DFT results

[r2SCAN] CoCu3 [C2/m, monoclinic], (010) surface plane, 3.7 Å thick layer: density of states within about 0.2 eV of the Fermi level = 0.482 states/eV per atom, spin polarisation near the Fermi level = -29.42 %, largest spin moment on one atom = 2.023 μB
[PBEsol] Ba2Sb4Sn2Sr [C2/m, monoclinic], (010) surface plane, 10.7 Å thick layer: density of states within about 0.2 eV of the Fermi level = 0.245 states/eV per atom
[r2SCAN] In3Pt2 [P-3m1, trigonal], (0001) surface plane, 5.5 Å thick layer: density of states within about 0.2 eV of the Fermi level = 0.405 states/eV per atom
[HSE06] AgAu2RhSc4 [R-3m, rhombohedral], (10-10) surface plane, 6.8 Å thick layer: density of states within about 0.2 eV of the Fermi level = 0.587 states/eV per atom